First-principles data

| Formula | Space group | Theory | Bulk modulus B [GPa] |
|---|---|---|---|
| F3 I1 Na4 | Pm-3m | DFT (LDA) | 33 |